DFT results

GeSi3 in P-4m2, Co incorporated on the Ge sublattice, alloy with an ordered atomic arrangement; DFT-HSE06; distance from the Co atom to its nearest neighbour, Si (charge 0): 2.31 Å; displacement of the Co atom from the lattice site (charge 0): 0.04 Å; distance from the Co atom to its nearest neighbour, Si (charge -1): 2.31 Å; displacement of the Co atom from the lattice site (charge -1): 0.02 Å